First-principles data

Ge dangling bond back-bonded to two Ge and one O near the GeO2/Ge(001) interface, 0.9 Å into the Ge from interface 1, total charge 0, reaction: Ge-H + NH3 → Ge-NH2 + H2
functional: HSE06
remark: one path at one site in one model; the bonds that change differ from those named; an end point may not be fully relaxed; may include a change elsewhere in the stack; more than one step, with one saddle converged; not checked against measurements
energy of the transition state relative to the neutral passivated site alone and NH3 in the gas: 2.23 eV